crystal  symmetry  case  functional  remark  total-energy difference E − E_P4/mmm [meV per atom]
cubic PbBi  Pm3̄m, cubic  -  LAK  doubtful  19.92
tetragonal BaPd₂P₂  I4/mmm, tetragonal  started as C2/m  PW91  doubtful: it includes the strain energy of another functional's geometry  28.36
orthorhombic sodium bismuth disulfide  Fdd2, orthorhombic  -  PBE+D3(BJ)  doubtful  -70.00
tetragonal lead zirconate titanate 50/50  P4mm, tetragonal  -  r2SCAN  -  -49.50
rhombohedral Mg₃ZnO₄  R3̄m, rhombohedral  -  PW91  doubtful: it includes the strain energy of another functional's geometry  2.43
tetragonal Sr₂ZrTiO₆  P4mm, tetragonal  -  PBE  -  -3.43
Cd2SSe  R-3m  -  revPBE  doubtful: it includes the strain energy of another functional's geometry  -9.84
rhombohedral silver bismuth diselenide  R3̄m, rhombohedral  -  PBE  doubtful: it includes the strain energy of another functional's geometry  -89.52
tetragonal Ba₂ZrHfO₆  P4/mmm, tetragonal  started as Pmmm  SCAN  -  0.00
tetragonal Sr₂PbTiO₆  I4/m, tetragonal  -  PBEsol  -  -66.07
cubic AlAg  Pm3̄m, cubic  -  EAM (force field)  -  38.31
tetragonal BNT  P4mm, tetragonal  -  LDA  doubtful: it includes the strain energy of another functional's geometry  -27.20
B2 TaRu  -  -  PET-OMAD-S (machine-learned potential)  -  10.11
Ba2ZrTiO6  P4/mmm  started as Pmm2  PBE+U  doubtful: it includes the strain energy of another functional's geometry  -0.02
NiPt  Pm-3m  -  r2SCAN  doubtful: it includes the strain energy of another functional's geometry  127.0
tetragonal Pb₂SnTiO₆  P4mm, tetragonal  -  PBE+rVV10L  doubtful: it includes the strain energy of another functional's geometry  -33.33
orthorhombic NiCu  Cmmm, orthorhombic  -  PBE  doubtful: it includes the strain energy of another functional's geometry  15.43
Ca2ZrTiO6  R3m  -  SevenNet-0 (machine-learned potential)  -  -43.13
FeSi2  P6/mmm  -  PET-OMat-S (machine-learned potential)  -  636.7
tetragonal lithium indate  P4/mmm, tetragonal  started as P4mm  MACE-MPA-0 (machine-learned potential)  -  0.00
orthorhombic WMo  Cmmm, orthorhombic  -  r2SCAN  doubtful: it includes the strain energy of another functional's geometry  3.61
monoclinic hafnium titanate  P2₁/c, monoclinic  -  r²SCAN+D3(BJ)-ATM  -  -163.3
tetragonal Sr₂HfSnO₆  P4/mmm, tetragonal  started as P4mm  RPBE  doubtful: it includes the strain energy of another functional's geometry  -0.13
cubic BST 50/50  Fm3̄m, cubic  -  rigid-ion Morse (force field)  -  5.66